With RPBE//rev-vdW-DF2, we obtain for the reaction Ru(C6H6)(tmm)* + O* → Ru(CH2C(CH)CH2)(C6H6)* + OH* on Ru(0001) (tmm: trimethylenemethane) an E<sub>a</sub> relative to separately adsorbed reactants of 1.28 eV.